Experiment gives AsS (realgar, P21/c) an optical gap of 2.4 eV (photoconductivity). Within HSE06+D3(BJ), AsS (C2/c) is found to have a theoretical E_gap of 2.1 eV.
Within M05-2X, InGaV2O8 (indium gallium vanadium oxide) (P-1) is found to have a theoretical E_gap of 6.7 eV.
Within GGA-PBEsol, MgPb2ZnS4 (magnesium lead zinc sulfide) (I-4) (pressurized to 3 GPa) is found to have a direction-averaged hole mass m_h (harmonic mean) of 1.356 mₑ.
Hf4Mo (R-3m) was studied in RPA@r²SCAN, where its formation energy equals 0.1 eV/atom.
Ti3TaNb2GeSi2 (Cm) was studied in v2-sregTM, where its DOS within ~0.4 eV of E_F equals 0.764 states/eV per atom.
Within GGA-PBEsol, intermetallic Cs3Bi (P6_3/mmc) (at the lattice parameters of Fr3Bi) is found to have a DOS within ~0.2 eV of E_F of 0.530 states/eV per atom.
Sc6LuGaO (scandium lutetium gallium oxide) (F-43m) (at the lattice parameters of Y6LuGaO) was studied in HSE, where its DOS within ~0.2 eV of E_F equals 0.506 states/eV per atom.
Within r²SCAN, GaInPAs (Pmm2) is found to have an average volume per atom of 24 Å^3/atom.
Within revTPSS, Zr2Si (zirconium silicide) (I4/mcm) is found to have a DOS within ~0.2 eV of E_F of 0.499 states/eV per atom.
Sb2Se2S (R3m) was studied in HSE, where its electron band mass equals 0.21 mₑ.
Within PBEsol+D3(BJ), CaIn2Se4 (calcium indium selenide) (P-42m) is found to have an average volume per atom of 30 Å^3/atom.
Within PET-OMat-S (machine-learned potential), Hg2BeTe3 (mercury beryllium telluride) (P-3m1) is found to have an average volume per atom of 26 Å^3/atom.